compound & system & method & remark & binding energy to the surface (negative if bound) [eV] \\
\hline
EtSH adsorbed on a free sheet of graphene & coverage 0.77 per nm², intact & rev-vdW-DF2//r2SCAN+rVV10 & not checked against measurements & -0.31 \\